First-principles data

Hf₉SbTe₁₇ in P3m1 by DFT-r2SCAN -> ΔEf -0.94 eV atom⁻¹
CaAs₂ in P2₁/m by r2SCAN+rVV10 -> ΔEf -0.88 eV atom⁻¹
Hf₉PdZn₃Pb in Cmcm by DFT-r2SCAN -> ΔEf -0.25 eV atom⁻¹
Li₃Cd₂SbO₆ in C2/m by DFT-r2SCAN -> ΔEf -1.74 eV atom⁻¹
MgZn₃BeSe₅ in P3m1 by DFT-r2SCAN -> ΔEf -0.92 eV atom⁻¹
CsKSn₂O₃ in R-3m by DFT-HSE06 -> ΔEf -1.38 eV atom⁻¹
ordered PdIn₀.₅Al₀.₅ in P4/mmm by DFT-r2SCAN -> ΔEf -0.73 eV atom⁻¹
Sn4Os3O14 in Pmn21 by DFT-r2SCAN -> ΔEf -1.50 eV atom⁻¹
titanium dioxide in I4/mmm by DFT-r2SCAN -> ΔEf -3.28 eV atom⁻¹; vs experiment: TiO2 (phase not stated): formation enthalpy = -944 kJ/mol (298 K)
CuGaSi₂O₆ in C2/c by DFT-r2SCAN -> ΔEf -2.33 eV atom⁻¹
Tl2ZrSnS4 in C2/c by r2SCAN+rVV10 -> ΔEf -1.02 eV atom⁻¹
Lu₇ScHf₆N₁₄ in R-3 by DFT-r2SCAN -> ΔEf -2.05 eV atom⁻¹